Calculations on the monoclinic Sc5GeTe5(001) surface [C2/m, no. 12] with r2SCAN+rVV10 yield a work function of 4.50 eV.
With DFT-r2SCAN, we obtain for the monoclinic WGeAs(10-1) surface [C2/m, no. 12] a work function of 4.86 eV.
With DFT-r2SCAN, we obtain for BaZn2O3 [Immm] (remark: no self-trapped carrier was found) a self-trapping energy EST for electrons of 0.00 eV.
With HSE06+D3, we obtain for monoclinic Hg3TeSe2 [Cc, no. 9] a calculated electronic band gap of 0.00 eV.